1. reaction Ru(cymene)(chd)* → Ru(cymene)* + chd* on Ru(10-15), chd: 1,3-cyclohexadiene, cymene: p-cymene: harmonic transition-state theory on r²SCAN+rVV10//rev-vdW-DF2 (remark: the same calculation in rev-vdW-DF2 missed its lab check on barriers) log10 of the forward rate constant in s⁻¹ (200 °C) 7.6, log10 of the forward rate constant in s⁻¹ (300 °C) 8.6, log10 of the forward rate constant in s⁻¹ (400 °C) 9.4, log10 of the backward rate constant in s⁻¹ (300 °C, per site at unit coverages) 1.0, log10 of the reaction probability per collision from the gas (300 °C) 0.0
2. the reaction Mo(CH2CHCH2)(Cp)* → Mo(Cp)* + CH2CHCH2* on Mo(321): harmonic transition-state theory on rev-vdW-DF2 (remark: this method missed its lab check on barriers) log10 of the forward rate constant in s⁻¹ (200 °C) 1.8, log10 of the forward rate constant in s⁻¹ (300 °C) 4.0, log10 of the forward rate constant in s⁻¹ (400 °C) 5.5, log10 of the backward rate constant in s⁻¹ (300 °C, per site at unit coverages) 2.6
3. loss of one Cl atom from adsorbed RhCl2 to the Rh(211) surface, leaving RhCl* and Cl*, at a chlorine precoverage of 3.7 atoms per nm², 1.07 nm² cell: harmonic transition-state theory on r²SCAN+rVV10//rev-vdW-DF2 (remark: the same calculation in rev-vdW-DF2 missed its lab check on clean surfaces' barriers; the slab's lower magnetic state isn't used) log10 of the forward rate constant in s⁻¹ (200 °C) 9.7, log10 of the forward rate constant in s⁻¹ (300 °C) 10.2, log10 of the forward rate constant in s⁻¹ (400 °C) 10.6, log10 of the backward rate constant in s⁻¹ (300 °C, per site at unit coverages) 10.2